DFT results

The reaction P-O + NH3 → P-NH2 + H-O of one molecule with one P-O bond in borophosphosilicate glass with three B and two P to 14 Si (modelled as Si28B6P4O75) (at one 1.56 Å bond picked as typical, with the attacked P bonded to 4 O, and the leaving O to 1 P and 1 Si at an angle of 151° to the bond, at the transition state) was studied in r2SCAN+rVV10 (remark: the glass is a bond-switching model; the highest of 2 saddles; the H passes by way of another atom; a higher saddle may lie on the way), where its imaginary wavenumber with the rest of the glass held still equals 1278 cm-1, its distance from the attacked P to the leaving O equals 1.59 Å, its distance from the attacked P to the molecule's N equals 1.92 Å, its distance from the molecule's N to the transferred H equals 1.32 Å and its distance from the leaving O to the transferred H equals 3.01 Å. the reaction Ru(C6H6)(chd)(g) + Al(CH3)3(g) + 3/14 H2(g) → RuAl(s) + chd(g) + 8/7 C6H6(g) + 15/7 CH4(g) (chd: 1,3-cyclohexadiene) was studied in r2SCAN+rVV10//rev-vdW-DF2 (remark: this method missed its lab check, putting depositions too far uphill), where its electronic reaction energy equals -3.29 eV, its reaction free energy with each gas at 1 bar (200 °C) equals -4.30 eV, its reaction free energy with each gas at 1 bar (300 °C) equals -4.51 eV and its reaction free energy with each gas at 1 bar (400 °C) equals -4.72 eV. The reaction Si-O + HF → Si-F + H-O of one molecule with one Si-O bond in SiO2 glass with six Si atoms per OH group (represented by Si36O75H6) (at one 1.64 Å bond picked for a low transition state, with the attacked Si bonded to 4 O, and the leaving O to 2 Si at an angle of 120° to the bond) was studied in r2SCAN+rVV10 (remark: not checked against measurements; the glass is a bond-switching model; counted from a lower form of the glass), where its energy of the molecule beside the bond before it reacts (relative to the free gas and the empty glass) equals -0.54 eV. the isolated neutral Ge–Lu diatomic system (lowest electronic state found, relative to the separate atoms) was studied in scalar-relativistic Hartree-Fock (remark: not checked against measurements), where its interaction energy (0.35 Å apart) equals 7951.5 eV, its interaction energy (0.4 Å apart) equals 5358.3 eV, its interaction energy (0.45 Å apart) equals 3748.1 eV, its interaction energy (0.5 Å apart) equals 2692.7 eV, its interaction energy (0.6 Å apart) equals 1445.5 eV and its interaction energy (0.7 Å apart) equals 790.8 eV. Within B2GP-PLYP-D3(BJ)//ωB97X-D3(BJ), the gas-phase negative-ion formation process TeBr + e⁻ → Br⁻ + Te (remark: not checked against measurements) is found to have a thermochemical threshold energy at 0 K of -1.06 eV. Within DFT-LDA, polar orthorhombic (Pca21) ZrO2 with Sc on 6.25% of the cation sites and compensating vacancies on 1.56% of the O sites ((111) film at +2% biaxial strain, one quasi-random Zr30Sc2O63 cell) (remark: not checked against measurements) is found to have a mean static permittivity (at fixed strain) of 28.0, a static permittivity normal to the film (at fixed strain) of 27.5, a mean optical permittivity of 5.43, a static permittivity along the long axis a (at fixed strain) of 22.3, a static permittivity along b (at fixed strain) of 29.2 and a static permittivity along the polar axis c (at fixed strain) of 32.5. P_{In}-Si_{In} in zinc-blende InP (charge +1, Cs symmetry, local vibrational mode: the 3rd highest of 10 found about its light atoms) was studied in HSE06 at r2SCAN's lattice (remark: the defect has a further local mode, which wasn't calculated; further local modes may be missing), where its harmonic wavenumber (64-site cell, one k-point) equals 402 cm-1. Within HSE06-D3(BJ)//r2SCAN+rVV10, the ligand transfer F* + BCl3 → Cl* + BFCl2, which hands Cl to a top Hf atom (originally bonded to 5 F and 3 O; already with 1 Cl in place of as many F) on fluorinated m-HfO2(-111), F areal density 18.3 × 10¹⁴ cm⁻² (1.31 nm² cell) (remark: not checked against measurements; the starting surface has a lower form; the surface is metastable, as it has a lower form) is found to have an adsorption energy before reaction (negative if bound) of -0.50 eV. Within TASK, O interstitial near the amorphous Al2O3/amorphous InGa3Zn2O8 interface (2.9 Å into the amorphous Al2O3 from interface 2, bonded to 2 O at charge +2, bonded to 3 Al at charge -2) (remark: one site in one model; the same calculation in HSE06 missed its lab check) is found to have a transition level above valence band of amorphous InGa3Zn2O8 (0/-2) of 1.31 eV. the aqueous cleavage of the Si-O bond of Si(CH3)3-OSi(OH)3 (a cluster model of a silylated oxide or low-k film) by two HF (3 further explicit waters, etchant at 1 mol/L, its parts already together, direct path with no adduct) was studied in r2SCAN-D4/SMD//B3LYP-D4 (remark: this method missed its lab check), where its Gibbs energy of the reactant complex relative to the separated reactants (25 °C) equals 20.3 kJ/mol, its Gibbs energy of the transition state relative to the separated reactants (Si-F forms, Si-O breaks and 5 H transfers, 25 °C) equals 86.8 kJ/mol and its Gibbs energy of the product complex relative to the separated reactants (25 °C) equals 10.0 kJ/mol. Within B2GP-PLYP-D3(BJ)//ωB97X-D3(BJ), the gas-phase dissociative ionization e⁻ + ZnMe(OSiH3) → ZnMe⁺ + SiH3O + 2 e⁻ (remark: not checked against measurements) is found to have a thermochemical threshold energy at 0 K of 11.99 eV. F randomly substituted for Rh in RhAl (Pm-3m) (2.8 per 100 lattice sites, or 6% of the Rh sites) was studied in DFT (PBEsol) (remark: many defects may have changed form on relaxing), where its root-mean-square displacement of the atoms from their lattice sites equals 0.14 Å and its largest principal strain against the perfect crystal at equal volume (in any cell, uncertain by up to 2 points) equals 0.4 %. Within r2SCAN meta-GGA, La/W co-substituted Pca2₁ HfO2 (La on 6.25% of cation sites, W on 3.12% of cation sites) (stress-free, one quasi-random Hf29La2WO64 cell, uniform polarization reversal with the polar and spacer layers swapping roles) (remark: not checked against measurements) is found to have an energy of the reversed state relative to the start, with the dopants left in place of 3.4 meV per formula unit and a spontaneous polarization (half the charge switched along c) of 49.8 μC/cm². the aqueous conversion of [NbO(H3SiO4)(OH)3(H2O)]⁻ (distorted octahedral, singlet, ligand bound by 1 O, protonated at O ×3) to [NbO(H3SiO4)(OH)3]⁻ (trigonal bipyramidal, singlet, ligand bound by 1 O, protonated at O ×3) (balanced by liquid water; ligand, in any protonation state: silicate) was studied in PBE0-D3(BJ)/SMD//B3LYP-D4 with no outer waters (remark: not checked against measurements), where its standard Gibbs energy change at 25 °C equals -12.1 kJ/mol. Within DFT-LDA, boron-doped ZrO2, monoclinic P21/c polymorph, 12.5% cation-site substitution, 3.12% of O sites vacant as compensation (stress-free, one quasi-random Zr28B4O62 cell) (remark: not checked against measurements) is found to have a mean optical permittivity of 4.92. interstitial oxygen in the asymmetric Σ75 52.2° grain boundary (3 -4 0)/(2 -11 10) of body-centred cubic tungsten (site ranked 3 of 117 from the most stable by a learned potential, 0.66 solute atoms per nm²) was studied in r2SCAN meta-GGA, where its shortest O-W distance equals 2.03 Å, its Bader charge of the O solute equals -1.25 e and its Voronoi volume of the O solute equals 13.0 Å³.